DFT results

crystal & space group & system & theory & remark & result \\
\hline
monoclinic HfO2 & P21/c & Cd(Hf), M_tot = 2 μ_B at q = +2, M_tot = 1 μ_B at q = +1 & DFT-r2SCAN & the same atoms are lower as another defect; one charge would lose its carrier to a band; depends on the cell's size; such energies were too low in their lab check & vertical optical emission energy, conduction band to defect, charge +2 before capture 4.47 eV \\
diamond cubic Si & Fd-3m & nearest-neighbor Sn(Si)–Pt(Si) pair, M_tot = 0 μ_B at q = +2, M_tot = 1 μ_B at q = +1 & DFT-HSE06 & such energies were too low in their lab check & vertical optical emission energy, conduction band to defect, charge +2 before capture 0.95 eV; Franck-Condon photoionization energy for hole release from charge +2 0.19 eV \\